Formula & Symmetry & Case & Functional & Single-grain lattice thermal conductivity κ$_l$ (a axis, 100 nm grain) [W/m-K] & Single-grain lattice thermal conductivity κ$_l$ (b axis, 100 nm grain) [W/m-K] & Lattice contribution to the thermal conductivity along c within one grain of size 100 nm [W/m-K] \\
\hline
Pt$_2$SnSe$_6$ & C2/m, No. 12 & T/K = 300 & r2SCAN+rVV10 & 1.1 & 16 & 8.3 \\
LaY$_2$TaO$_7$ & Cmcm, No. 63 & T/K = 300 & r2SCAN & 2.7 & 2.4 & 3.8 \\
MgBeSi$_2$As$_4$ & I-4, No. 82 & T/K = 300 & r2SCAN & 12 & 12 & 10 \\
NiGeO$_3$ & R-3, No. 148 & T/K = 600 & r2SCAN+U & 6.0 & 6.0 & 5.1 \\